First-principles data

Crystal	Case	Functional	Remark	Result
the reaction Mo(Cp)* → Mo(cyclo[CCHCHCHCH])* + H* on Mo(321)	-	optB88-vdW//rev-vdW-DF2	this method puts whole depositions too far uphill	reaction energy with each species adsorbed separately -0.55 eV
bare Cu(111)	reaction [C2H3O2]* + HfCp2Cl2 → Cl* + [C2H3O2]Hf(C5H5)2Cl* (HfCp2Cl2 = dichlorobis(cyclopentadienyl)hafnium) at a full inhibitor layer of acetic acid (bound by AcOH → C2H3O2* + ½ H2; 6.7 per nm²), 1.48 nm² cell	rev-vdW-DF2//r2SCAN+rVV10	not checked against measurements; a surface atom is drawn up, over an unknown barrier	ΔE_rxn (separated reactants → adsorbed products) 0.71 eV
bare TiN(100)	reaction hexyne → C6H10* (in which its C bonds to the surface's N; hexyne = 3-hexyne), 1.16 nm² cell	RPBE//r2SCAN+rVV10	not checked against measurements	ΔE_rxn (separated reactants → adsorbed products) 0.78 eV
CH loss from cyclo[C(CCH)CCHCHCHCH]* on Ru(10-15) to give cyclo[C(C)CCHCHCHCH]* and CH*	-	RPBE//rev-vdW-DF2	not checked against measurements	reaction energy with each species adsorbed separately -0.30 eV